| Crystal | Space group | Functional | Magnetization M [μ_B/atom] |
|---|---|---|---|
| RbLiMn2P2 | P4/nmm | r²SCAN+rVV10 | 0.00 |
| Cs3W2Br9 | R3m, #160 | r²SCAN+rVV10 | 0.43 |
| TaO2I | Cmcm, #63 | r²SCAN+rVV10 | 0.00 |
| MnCrBr4 | P21212, #18 | r²SCAN+U+rVV10 | 0.00 |
| Ge2SiO6 | P42/mnm, #136 | r²SCAN+rVV10 | 0.00 |
| SiNH | Pca21, #29 | GGA-PBE | 0.00 |
| Cs3LiBS4 | P-1, #2 | GGA-PBE | 0.00 |
| LaCr2B6 | Immm, #71 | GGA-PBE | 0.00 |
| thoria | P-62m, #189 | r²SCAN+rVV10 | 0.00 |
| Pa2GeAs2 | P4/nmm, #129 | r²SCAN | 0.00 |
| SrIn2S4 | Fddd | r²SCAN | 0.00 |
| Cs2RbAg3Sb2 | R-3m | r²SCAN | 0.00 |